Calculated properties

α-cristobalite SiO2(101) with 4.9 single silanols per nm², V atom (in Cl3V; bonded to 3 Cl, and to 2 O of the surface) of the adsorbed product of the step O-H* + VCl4 → O-VCl3* + HCl, coverage 0.61 per nm² / r2SCAN on r2SCAN+rVV10 geometries (remark: the product may have lower forms; less sure, as electrons probably drifted into a level that the hole pulls down) / Bader charge on core-ionised V, counting the hole's positive charge 1.70 e / local spin moment of V in the presence of the core hole 1.30 μB / adsorbate Bader electron gain in the core-hole state (overstates charge transfer) 0.46
CMo$_{2}$ (Pbcn), vanadium in an interstitial position / DFT (r2SCAN) / net Bader charge of vanadium 0.87 e / V magnetic moment 0 μB / V$_{rel}$ 12.2 Å^3 / d$_{min}$(V-C) 2.20 angstrom / d$_{min}$(V-Mo) 2.27 angstrom
amorphous Ti$_{38}$B$_{25}$N$_{37}$ with one Ti atom replaced by V, averaged over sites / DFT (r2SCAN) (remark: a learned potential made the glass) / Q$_{B}$(V) 1.39 e / V$_{Bader}$(V) 9.5 Å^3 / atomic magnetic moment of V 0.8 μB / nearest-neighbor distance of V 2.00 angstrom